{"formula": "a-SiO2, 1.4 free OH per square nanometre", "case": "ligand transfer O* + BF3 → O-BF2* + F*, which hands F to a top Si atom (originally bonded to 4 O), 1.45 nm² supercell", "xc": "r2SCAN+rVV10", "remark": "not checked against measurements; one patch of a glass that a learned potential made; the site is in a strained three-membered ring; the surface is metastable, as it has a lower form", "activation energy from the adsorbed state [eV]": 0.32, "saddle-point energy relative to the separated reactants [eV]": -0.25, "activation energy of the reverse reaction [eV]": 1.74, "overall activation barrier (maximum energy increase from any state to a subsequent one) [eV]": 0.32}